| Compound | Symmetry | Case | Functional | Remark | Result |
|---|---|---|---|---|---|
| MoBr4* → MoBr3* + Br* on Si-terminated Mo3Si(110) with 8.9 Si/nm² preadsorbed | - | in-plane cell area 1.35 nm² | rev-vdW-DF2 | this method missed its lab check on clean surfaces' barriers; an adsorbed state may be short-lived; the saddle has no imaginary mode on a rigid slab | ETS − EIS, with the adsorbed reactant as initial state 0.01 eV |
| HfZrO4 | Pc | Al on Hf's site next to Ta on Hf's site, polar orthorhombic phase, Hf and Zr in alternate (001) planes, charge -1, spin 1/2, about C1 symmetry, nucleus: Hf with 7 O at 2.04 to 2.26 Å, 3.78 Å from the atom with the most spin | DD-PBE0 on HSE06 geometries | - | net spin within the atom's Voronoi cell 0.005 electrons |
| initially bare tetragonal SrTiO3(001), SrO-ended, after adsorbing 0.8 HCl per nm² | - | reaction HCl(g) → HCl(surface, split or whole), 1.21 nm² cell | r²SCAN+rVV10 | not checked against measurements | mean differential reaction energy over the range from zero to this coverage -2.70 eV |
| a-In-Ga-O (cation ratio In:Ga = 1:2) | - | O atom (bonded to 2 In and 2 Ga; 3.52 Å from the defect) at an O vacancy holding one H (charge -1; as H on metal; the missing O was bonded to 1 In and 2 Ga; nearest metals Ga at 1.7 Å, Ga at 1.9 Å, In at 2.2 Å, In at 3.2 Å and Ga at 3.5 Å) | r²SCAN | such values missed their lab check; a learned potential made the glass; the structure isn't a minimum in HSE06; metals trap two of the electrons, and in HSE06 such forms are almost never as stable as charge +1; the sign means little, as η is near 1 | ¹⁷O quadrupolar coupling constant C_Q -2.98 MHz; electric-field-gradient (EFG) asymmetry η 0.91 |
| 4H-SiC | - | nearest-neighbor P_{Si}–B_{Si} pair, 4H polytype, charge 0, Cs symmetry, local vibrational mode: the 3rd highest of 3 found about its light atoms, in a phonon gap | r²SCAN | its lab check passed, but had no case like this; the defect has a further local mode, which wasn't calculated | Δω_harm (¹¹B→¹⁰B at defect B) 7.0 cm-1 |
| a Si dangling bond (backed by three O) near the interface of SiO2 on Si0.5Ge0.5(001) strained to Si | - | 3.6 Å into the amorphous SiO2 from interface 2, total charge 0, reaction: Si-H → bare Si + H on a nearby anion | RPBE | one path at one site in one model; the same calculation in HSE06 missed its lab check | activation barrier in the forward direction 3.46 eV; energy of the transition state relative to the final state 1.18 eV; reaction energy 2.29 eV |
| Co(0001) with 1.2 F per nm² on its terrace | - | etch step *Co + *F → CoF(g) (the Co is an adatom, and takes F from the terrace), 0.84 nm² cell | r²SCAN+rVV10 | not checked against measurements; the open-shell product is less sure | overall activation barrier including product desorption (maximum energy increase from any state to a subsequent one) 3.77 eV |
| the first intermediate in the aqueous cleavage of the Si-O bond of SiF3-OZr(OH)3 (a cluster model of a silicate of Zr) by acid hydrolysis with H3O⁺ | - | 3 further explicit waters, etchant at 1 mol/L, associative path; at this point: adduct | B3LYP-D4/C-PCM | - | length of the Si–O bond to the leaving group 1.649 Å |
| interstitial Si near the interface of Si4O5N2 on Si(001) | - | d = 0.3 Å into a-Si4O5N2 (interface 1), coordination 1 N + 3 Si for charge +2 and 1 O + 2 Si for charge -2 | TASK | one site in one model; shallow levels aren't counted | charge state stable for all Fermi levels in the Si band gap 0.00 e |
| clean Ir(111) | - | C atom (in CO; bonded to O, and to Ir of the surface) of the adsorbed product of the step W(CO)6 → W(CO)5* + CO*, adsorbed at a surface density of 0.98 × 10¹⁴ per cm² | RPBE ΔSCF on r²SCAN+rVV10 geometries | its lab check passed, but had no case like this; the product may have lower forms | C 1s binding energy (referenced to the Fermi level, calibrated to one measured line) 285.93 eV |
| an intermediate of the gas-phase silylation Hf(N(CH3)2)4 + SiHCl3 → Hf(N(CH3)2)3(SiCl3) + HN(CH3)2 | - | singlet, whose only reacting bonds are the old Hf-N and the new H-N, off the path | ωB97X-D3(BJ) | - | separation of the hydrogen and nitrogen atoms between which the reaction forms a bond 1.02 Å; Mayer bond order of the H–N bond formed in the reaction 0.91 |
| Al3Nb | I4/mmm | Ta_{Al} defect, lowest-energy inequivalent site | RPBE on r²SCAN geometries | not checked against measurements | heat of solution of tantalum (references: bulk Ta and bulk Al) 1.30 eV |
| single Au adatom on monolayer MoSe2 | - | - | r²SCAN+rVV10 | - | nearest-neighbour distance to Se at the preferred adsorption site 2.79 Å; perpendicular height over the clean surface's highest atom, in the most favorable site 2.06 Å; QTAIM (Bader) charge at the minimum-energy site -0.06 e; abs(ms) of the adatom from Hirshfeld partitioning, lowest-energy adsorption site 0.51 Bohr magnetons |
| In-Ga-Zn oxide (amorphous, 2:1:3 metal atomic ratio) | - | O atom (bonded to 2 In and 1 Ga at 1.87 to 2.15 Å), quenched sample no. 5, free of defects | r²SCAN with semicore states | such values missed their lab check; a learned potential made the glass | ¹⁷O quadrupolar coupling constant C_Q 4.44 MHz |
| the gas-phase ion-pair formation e⁻ + Pt(MeCp)HMe2 → Pt(MeCp)Me2⁺ + H⁻ + e⁻ | - | - | B2GP-PLYP-D3(BJ)//ωB97X-D3(BJ) | not checked against measurements | minimum energy thermochemically required for the reaction at 0 K 8.89 eV |
| splitting of Co(PF3)4* into Co(PF3)3* + PF3* on the mixed cobalt/silicon-terminated CoSi2(110) surface | - | - | optB88-vdW//rev-vdW-DF2 | the same calculation in rev-vdW-DF2 missed its lab check | ETS − EIS, with the adsorbed reactant as initial state 0.45 eV |
| gaseous SnCl2I | - | name: dichloroiodotin | binary-encounter-Bethe (BEB) theory on Hartree-Fock orbitals with an ωB97M-V threshold | this method missed its lab check | peak electron-impact TICS 14.6 Å² |
| acetic acid adsorbed on α-cristobalite SiO2(101) with 4.9 Si-H per nm² | - | coverage 0.61 per nm², reacted: C2H5O2 (with H from the surface, on Si) | ωB97M-V//r²SCAN+rVV10 | not checked against measurements; other products may be lower | reactive adsorption energy relative to the gas-phase molecule (negative = exothermic) -1.57 eV |
| In-Ga-Zn oxide (amorphous, 3:2:1 metal atomic ratio) | - | O atom (bonded to 2 In and 1 Ga; 3.28 Å from the defect) at interstitial H (charge -1; as a hydroxyl; nearest metals Ga at 2.5 Å, In at 2.7 Å, In at 2.9 Å, In at 2.9 Å and In at 3.0 Å) | LAK on r²SCAN geometries | such values missed their lab check; a learned potential made the glass; it may ionize in a larger cell; metals trap two of the electrons, and in HSE06 such forms are almost never as stable as charge +1; includes a lasting rearrangement of the glass | ¹⁷O quadrupolar coupling constant C_Q 4.18 MHz |
| the aqueous cleavage of the Si-O bond of Si(OH)3-OGe(OH)3 (a cluster model of SiGe's oxide) by F⁻ with NH4⁺ | - | 3 further explicit waters, etchant at 1 mol/L, its parts already together, associative path | ωB97M-V/C-PCM//B3LYP-D4 | this method missed its lab check; the change with temperature is unreliable | log10 of the Eyring rate constant per bond (s⁻¹) at 80 °C and 1 M preassociated etchant 4.3 |
| molybdenum substituted for tungsten at the (114)[1-10] symmetrical tilt grain boundary in C11b-structured WSi2 | - | 1 solute atom per 0.82 nm² | RPBE | not checked against measurements | segregation energy at the most stable site, relative to a substitutional site in bulk WSi2 (negative = favorable segregation) -0.04 eV |
| cubic diamond (C) | - | nearest-neighbor V_{C}–Al_{C} pair, charge -1, spin 1, about D3d symmetry, nucleus: C with 4 C at 1.52 to 1.55 Å, 1.52 Å from the atom with the most spin, mean of 6 alike | HSE | - | principal ¹³C hyperfine coupling constant of smallest magnitude -3.69 MHz; principal ¹³C hyperfine coupling constant of intermediate magnitude -4.86 MHz; largest-magnitude principal component of the carbon-13 HFC tensor -5.05 MHz; core-polarization contribution to the ¹³C isotropic hyperfine coupling constant 0.35 MHz |
| clean rutile TiO2(110) | - | N atom (in C2H6N; bonded to 2 C, and to Ti of the surface) of reacted Hf(NMe2)4 (split into C6H18HfN3 (on O and Ti) and C2H6N (on Ti)), adsorbed at a surface density of 0.87 × 10¹⁴ per cm² | PBEsol ΔSCF on r²SCAN+rVV10 geometries | its lab check passed, but had no case like this; other products may be lower | N 1s BE (vs. E_vac of the adsorbate-free surface, one-point calibration to experiment) 403.80 eV |
| dissociation of adsorbed Al(CH3)Cl into adsorbed AlCl and CH3 on the Al-terminated NiAl(100) surface | - | - | harmonic transition-state theory on RPBE//rev-vdW-DF2 | - | log10 kf(200 °C) in s⁻¹ 7.8; log10 kf(300 °C) in s⁻¹ 8.6; log10 kf(400 °C) in s⁻¹ 9.1; log10 of the site-normalized backward rate constant in s⁻¹ at unit coverages, 300 °C 2.9 |